| Crystal | Symmetry | Functional | Electrons per atom (filled shells, Fe 3d) | Band centre from the Fermi level (filled shells, Fe 3d) [eV] | Electrons per atom (filled shells, Al 3p) | Band centre from the Fermi level (filled shells, Al 3p) [eV] |
|---|---|---|---|---|---|---|
| Al12Fe | Im-3, #204 | r2SCAN | 7.1 | -2.33 | 2.1 | -4.38 |